Calculations on Ba12SrAg5 [Immm] with r²SCAN yield a formation energy from the elements of -0.13 eV/atom. With r²SCAN, we obtain for Ca2MgIr2Sn3 [Cm] a formation energy from the elements of -0.61 eV/atom. With r²SCAN, we obtain for Cu2Zn3Al [Fddd] a formation energy from the elements of -0.07 eV/atom. With r2SCAN+rVV10, we obtain for ordered KI0.5Br0.5 [R-3m] a formation energy from the elements of -1.83 eV/atom. Calculations on Mg16AgAl12 [R3m] with r²SCAN yield a formation energy from the elements of -0.01 eV/atom. Calculations on Sr2CuAuP2 [P-6m2] with r²SCAN yield a formation energy from the elements of -0.98 eV/atom. With r2SCAN+rVV10, we obtain for C14H11ClN2O4S [P21] a formation energy from the elements of -0.25 eV/atom. With r²SCAN, we obtain for Pd8PTe2 [C2/m] a formation energy from the elements of -0.31 eV/atom.